compound; symmetry; system; theory; remark; surface energy [J/m²]
(010)-oriented monoclinic Mg17Zn5Ga2Se24 surface; Pm; -; DFT (r2SCAN); may be polar; 0.50
(11-20)-oriented trigonal CaLaBiO2F4 surface; P3m1; -; DFT (r2SCAN); -; 0.63
(331)-oriented cubic Li6O(AsO4)Cl surface; F-43m; -; DFT (r2SCAN); -; 0.70
SnGe9; I-4m2; (107) surface; r2SCAN+rVV10; -; 1.17
(121)-oriented orthorhombic lanthanum iron oxide surface; -; -; r2SCAN+U+rVV10; perhaps lowered by a distortion; 1.38
Ba4Nd2Cu5TaO14; Pmm2; (001) surface; DFT (r2SCAN); -; 1.02
(12-32)-oriented trigonal BaPb2TeSe2 surface; P-3m1; -; r2SCAN+rVV10; -; 0.45
(100)-oriented tetragonal gallium antimonate surface; I41md; -; DFT (r2SCAN); -; 1.23
(001)-oriented tetragonal RhAuSn4 surface; P4/mmm; -; DFT (r2SCAN); -; 0.57
(111)-oriented monoclinic Zr5Ge2 surface; C2/c; -; DFT (r2SCAN); -; 1.88
Ti2Fe4SnSi; P4/mmm; (211) surface; DFT (r2SCAN); may be polar; 2.22
TaMo5N9; Cm; (001) surface; DFT (r2SCAN); -; 2.37
(111)-oriented beta″-MgAl3 surface; -; -; DFT (r2SCAN); -; 0.85
(211)-oriented cubic LiAuAl surface; F-43m; -; DFT (r2SCAN); -; 0.60
Nb10ZnAl4; I4/m; (310) surface; DFT (r2SCAN); -; 2.08
(101)-oriented tetragonal dimolybdenum boride surface; -; -; DFT (r2SCAN); -; 3.20
L12 Pt3Pb; Pm-3m; (211) surface; DFT (r2SCAN); -; 1.21
(112)-oriented tetragonal PaPt5Al surface; P4/mmm; -; DFT (r2SCAN); -; 1.57
(011)-oriented triclinic SrHf15O31 surface; P1; -; DFT (r2SCAN); -; 1.17
(100)-oriented tetragonal Mg2NiIr5B2 surface; P4/mbm; -; DFT (r2SCAN); -; 2.38
(100)-oriented tetragonal B5AsP4 surface; I-4; -; r2SCAN+rVV10; -; 2.20
Os4ZnAl6Si; C2; (111) surface; DFT (r2SCAN); may be polar; 2.19
(10-2)-oriented monoclinic ordered Sn0.5Ge0.5O2 surface; P21/c; -; DFT (r2SCAN); -; 1.46
(110)-oriented fluorite-type gold dialuminide surface; -; -; DFT (r2SCAN); -; 1.34